Computed values

rev-vdW-DF2//r2SCAN+rVV10 predicts that the reaction O-Mo(NtBu)2(NMe2)* → O-MoH(NtBu)2* + MeN=CH2 (β-hydride elimination; following O-H* + Mo(NtBu)2(NMe2)2 → O-Mo(NtBu)2(NMe2)* + HNMe2; the grafted Mo is bonded to one O of the surface) on α-cristobalite SiO2(101) with single silanols (one OH per surface Si) at 4.9 per nm² (1.63 nm² cell) (remark: not checked against measurements) has an activation energy of 2.15 eV, a reverse activation energy from the adsorbed products of 0.51 eV and a maximum uphill energy along the full pathway through desorption, from any state to any later one of 2.23 eV.

DFT (r2SCAN) predicts that an O vacancy near the interface of amorphous Al2O3 on amorphous InGaZnO4 (5.1 Å into the amorphous Al2O3 from interface 2, total charge +1, reaction: H in the O vacancy → the vacancy + H on a nearby anion) (remark: one path at one site in one model; only H's modes are counted; not checked against measurements) has a zero-point energy contribution to the forward reaction barrier for hydrogen (¹H) of -0.086 eV, a ZPE correction to E_a,fwd with D in place of H of -0.061 eV, a ZPE(transition state) − ZPE(final state) for hydrogen of -0.165 eV, a ZPE correction to the reverse activation energy (D) of -0.117 eV, a ΔE_ZPE (reaction, H) of 0.079 eV and a change in reaction energy due to zero-point energy, deuterated of 0.056 eV.

DFT (PBEsol) predicts that interstitial Ag (Ag_{i}) diffusion in monoclinic hafnium dioxide (P2_1/c) (path: the lowest for long-range travel within one plane, charge +2) (remark: not checked against measurements) has a migration energy of 2.71 eV.

PBE0-D3(BJ)//ωB97X-D3(BJ) predicts that the gas-phase dissociative electron attachment e⁻ + TiCpCl → TiCl⁻ + Cp (remark: not checked against measurements) has a thermochemical threshold at 0 K of 3.55 eV.

scalar-relativistic r2SCAN gives an isolated pair of neutral Nb and Sn atoms (lowest electronic state found, classical scattering by the repulsive part of the potential, Nb striking Sn at rest, by laboratory energy) (remark: not checked against measurements) a S_n at 178 eV of 470 eV Å², a S_n at 535 eV of 881 eV Å², a S_n at 1783 eV of 1640 eV Å² and a S_n at 5348 eV of 2650 eV Å².

rev-vdW-DF2 gives dissociation of adsorbed CH3CH2CH3 into CH3CH2CH2* and H* on Si-terminated C54 TiSi2(111) (remark: this method missed its lab check) a reaction barrier measured from the adsorbed reactant of 1.43 eV and an apparent activation barrier, referenced to the gas-phase reactant of 1.13 eV.

RPBE//rev-vdW-DF2 gives the reaction NiCp(NO)* → Ni(Cp)* + NO* on Al/Ni-terminated NiAl(110) (remark: this method puts whole depositions too far uphill) a reaction energy with each species adsorbed separately of 0.17 eV.

transition-state theory on r2SCAN-D4//PBE0-D3(BJ) predicts that the gas-phase reaction Mg(vinyl)2 → MgH(vinyl) + C2H2 (remark: not checked against measurements) has a log10 of the high-pressure-limit rate constant in s⁻¹ at 200 °C of -6.9, a log10 of the high-pressure-limit rate constant in s⁻¹ at 300 °C of -3.4 and a log10 of the high-pressure-limit rate constant in s⁻¹ at 400 °C of -0.9.

r2SCAN+rVV10 gives MoCl5 adsorbed on a full inhibitor layer of bis(dimethylamino)dimethylsilane (bound by SiMe2(NMe2)2 + H* → SiC4H12N* + C2H7N; 1.4 per nm²), less one molecule per cell, on Cu2O(100) with 5.6 bridging OH per 100 Å² (model for the native oxide on copper) (1.43 nm² cell) a closest Cl···H contact, Cl of the molecule to H of the surface of 2.27 Å, a closest Mo···O contact, Mo of the molecule to O of the surface of 2.18 Å, a vertical distance of the precursor's Mo above the undisturbed layer's highest heavy atom of -1.1 Å and a net Bader charge of the adsorbed molecule of -0.98 e.

r2SCAN+rVV10 gives Y,Ga-codoped t-Hf0.5Zr0.5O2 (P42/nmc) with 3.12% Y and 3.12% Ga on the cation sublattice and 1.56% of O sites vacant for charge compensation (stress-free, one quasi-random Hf15Zr15YGaO63 cell) an effective coordination number of Ga of 4.0, an average length of bonds to Ga of 1.873 Å, an effective coordination number of O of 3.3 and an average length of bonds to O of 2.132 Å.

PBEsol on r2SCAN+rVV10 geometries predicts that the Al_Ti defect at a head-to-tail 90° (101) domain wall in tetragonal PbTiO3 (charge -1, defect at (0.5, 0.5, 0.5) of the non-polar parent's cell, one defect per 89 Å² of wall) (remark: not checked against measurements; the periodic cell distorts the wall's potential step; uncorrected for its images' field, which can attract the wall) has a defect binding energy at the domain wall, where positive values favour binding of 0.103 eV and a magnitude of the energy change of the defect from one domain to the other of 0.002 eV.

DFT (r2SCAN) gives an In atom (bonded to 4 O and 1 H; to 5 O without the defect; 1.98 Å from the defect) at interstitial H (charge -1; as H on metal; nearest metals In at 1.8 Å, In at 2.0 Å, Ga at 2.8 Å, In at 3.0 Å and In at 3.6 Å) in amorphous In-Ga oxide (In:Ga = 1:2) (remark: not checked against measurements; a learned potential made the glass; usually not the lowest form at this charge; includes a lasting rearrangement of the glass; without the cell's charged background, about 0.2 eV higher per unit of positive charge; with the core hole its sign may differ) an In 1s binding energy shift without final-state effects, relative to the In average in the defect-free film of 0.12 eV and an In 1s BE shift (initial state only, same atom, defective minus pristine) of 0.13 eV.

DFT (r2SCAN) predicts that H bound to the N vacancy in vanadium mononitride (P-6m2) (remark: not checked against measurements) has a log10 of the vacancy concentration per host atom required to trap 50% of the H at 100 °C of -15.0, a log10 of the vacancy concentration per host atom required to trap 50% of the H at 400 °C of -8.5 and a log10 of the vacancy concentration per host atom required to trap 50% of the H at 800 °C of -5.6.

PBEsol + Landauer transport predicts that Si solute at the Σ7(0001) twist GB in hcp Ru (substituting for Ru, 2.26 solute atoms per nm²) (remark: the same calculation in r2SCAN missed its lab check on pure metals' clean boundaries; the solute changed the boundary's structure; may not be converged) has a Δγ_GB (specific resistance change from the clean GB) of 0.031 fΩ m², a specific resistance of 0.656 fΩ m², a mean electron reflectivity of 52.4 % and a conductance per area from the Landauer formula of 0.7981 ×10¹⁵ S/m².

B2GP-PLYP-D3(BJ)//ωB97X-D3(BJ) gives gaseous Si(NH2) (name: amidosilicon) (remark: not checked against measurements) a vertical ionization energy of 6.86 eV and an adiabatic ionization energy of 6.79 eV.

DFT (r2SCAN) gives an O atom (bonded to 3 Ga; to 4 Ga without the defect; 2.21 Å from the defect) at an O vacancy (charge +2; the missing O was bonded to 3 Ga and 1 Zn; nearest metals Ga at 2.1 Å, Zn at 2.3 Å, Ga at 2.4 Å, Ga at 2.4 Å and Ga at 3.1 Å) in low-density a-InGaZnO4 (ρ = 5.53 g/cm³) (remark: such values missed their lab check; a learned potential made the glass) a ¹⁷O quadrupolar coupling constant C_Q of 5.09 MHz and a quadrupolar asymmetry parameter η_Q of 0.17.